Calculations on the recoil ejection of CuCl from the surface of pristine Cu(110) after an uptake of 8.4 Cl atoms nm⁻² (outward-normal kick to the whole CuCl group incl. shared ligands, 7 Cu-Cu, 1 Cu-Cl and 2 Cl-Cu bonds to the surface, Cu 1.82 Å below the highest atom, 0.72 nm² cell, 0 K, single trajectory at 5.587 eV recoil) with r2SCAN molecular dynamics yield a force pulling the CuCl back (at 16.34 fs) of 2.12 eV/Å, a force pulling the CuCl back (at 33.98 fs) of 1.32 eV/Å, a force pulling the CuCl back (at 51.83 fs) of 0.80 eV/Å, a force pulling the CuCl back (at 71.16 fs) of 0.76 eV/Å, a force pulling the CuCl back (at 91.88 fs) of 0.88 eV/Å and a force pulling the CuCl back (at 114.77 fs) of 0.93 eV/Å.